Within harmonic transition-state theory on r2SCAN+rVV10//rev-vdW-DF2, the reaction Ru(acac)2(CO)2* + O* → Ru(acac)(CO)2* + CH3C(O)2CHC(CH3)O* on Ru(0001) (acac: acetylacetonate) (remark: the same calculation in rev-vdW-DF2 missed its lab check on barriers; a ligand is bound by another atom than usual; only an estimate, as no saddle converged) is found to have a lg(k_rev/s⁻¹) at 300 °C, site-normalised, unit coverages of 0.2.
CuCl* → Cu* + Cl* on θ-CuAl₂(001) terminated by Al, Cu-precovered at 5.5 per nm² (1.46 nm² surface supercell) was studied in harmonic transition-state theory on optB88-vdW//rev-vdW-DF2 (remark: the same calculation in rev-vdW-DF2 missed its lab check on clean surfaces' barriers; the surface itself rearranges; an adsorbed state may be short-lived; the layer has a lower arrangement that the search missed; the layer rearranges into a lower form than its reference; a lower path, on which other bonds change too, may exist), where its lg(k_rev/s⁻¹) at 300 °C, site-normalised, unit coverages equals 5.2.
Within harmonic transition-state theory on RPBE//rev-vdW-DF2, the reaction Rh(EtCp)(chd)* → Rh(cyclo[CH2CHCHCHCHCH])(EtCp)* + H* on Rh(100) (chd: 1,3-cyclohexadiene) (remark: an adsorbate's ring lies on the surface, and has nearly left its metal; a lower path, on which other bonds change too, may exist) is found to have a lg(k_rev/s⁻¹) at 300 °C, site-normalised, unit coverages of -12.0.
Within harmonic transition-state theory on RPBE//rev-vdW-DF2, the elementary step SiCl₃CH₃* + * → CH₃* + SiCl₃* on Co(0001) (remark: the path may rise further; only an estimate, as no saddle converged; further bonds break past the saddle) is found to have a lg(k_rev/s⁻¹) at 300 °C, site-normalised, unit coverages of -3.9 and a common logarithm of the reaction probability per molecule striking the surface from the gas at 300 °C of -23.4.
the reaction HI* → H* + I* on Ir(111) precovered with 1.9 (Cp) per nm² (1.61 nm² surface supercell) was studied in harmonic transition-state theory on r2SCAN+rVV10//rev-vdW-DF2 (remark: the same calculation in rev-vdW-DF2 missed its lab check on clean surfaces' barriers; the layer has a lower arrangement that the search missed; counts from the reactant's rearranged layer; the top may be too high, as its layer is in a higher form than the reactant's; the saddle is mainly another motion than the bond's breaking), where its lg(k_rev/s⁻¹) at 300 °C, site-normalised, unit coverages equals -6.6.
Within harmonic transition-state theory on r2SCAN+rVV10//rev-vdW-DF2, H loss from SiH₃Cl* to give SiH₂Cl* and H* on the Si-terminated (112) facet of tetragonal-phase MoSi₂ already carrying 6.5 Br adatoms per nm² (1.24 nm² surface supercell) (remark: the same calculation in rev-vdW-DF2 missed its lab check on clean surfaces' barriers; the surface itself rearranges; the layer rearranges into a higher form than its reference, and a lower one may exist; the layer has a lower arrangement that the search missed; the barrier may be too high, as the path starts above the reactants' lowest state) is found to have a lg(k_rev/s⁻¹) at 300 °C, site-normalised, unit coverages of 4.3.
Within harmonic transition-state theory on rev-vdW-DF2, the reaction Si₃H₈* → SiH₃SiH₂* + SiH₃* on Si-terminated tetragonal WSi₂(112) precovered with 12.9 O per nm² (1.24 nm² surface supercell) (remark: this method missed its lab check on clean surfaces' barriers; the surface itself rearranges; the layer rearranges into a higher form than its reference, and a lower one may exist; may include a further rebuilding of the surface; a lower path may have been missed; no saddle, and the path may rise further) is found to have a lg(k_rev/s⁻¹) at 300 °C, site-normalised, unit coverages of -11.6 and a log10 γ (reaction probability per gas-phase collision with the surface, no blocking by the layer, 300 °C) of -25.1.
Within harmonic transition-state theory on RPBE//rev-vdW-DF2, the reaction Al(CH₃CH(CH₂)CH₃)2(EtCp)* → Al(CH₃CH(CH₂)CH₃)2* + (EtCp)* on Al-terminated NiAl(100) (remark: the path may not begin at the reactant's pose; further bonds break past the saddle) is found to have a lg(k_rev/s⁻¹) at 300 °C, site-normalised, unit coverages of -4.2 and a common logarithm of the reaction probability per molecule striking the surface from the gas at 300 °C of -7.8.
Within harmonic transition-state theory on r2SCAN+rVV10//rev-vdW-DF2, the surface step SiH₃CH₃* → CH₃* + SiH₃* on Si-terminated C54-TiSi₂(111) with a preadsorbed C₆H₆ coverage of 1.7 nm⁻² (1.82 nm² surface supercell) (remark: the same calculation in rev-vdW-DF2 missed its lab check on clean surfaces' barriers) is found to have a lg(k_rev/s⁻¹) at 300 °C, site-normalised, unit coverages of 5.8 and a log10 γ (reaction probability per gas-phase collision with the surface, no blocking by the layer, 300 °C) of -7.2.